DFT results

hybrid DFT (HSE06) gives the Ti<sub>Hf</sub>–V<sub>O</sub> center in hafnium dioxide (HfO<sub>2</sub>) in Pca2<sub>1</sub> (charge -1, spin 1/2, on the O site with 4 Hf at a mean 2.18 Å, about C1 symmetry, nucleus: Ti with 6 O at 1.99 to 2.56 Å, part of the defect and with the most spin) (remark: the electron may be partly the host's own) a net spin on the atom (in its Voronoi cell) of 0.922 electrons, a net s spin on the atom (in its PAW sphere) of 0.007 electrons, a net p spin on the atom (in its PAW sphere) of 0.008 electrons and a net d spin on the atom (in its PAW sphere) of 0.858 electrons.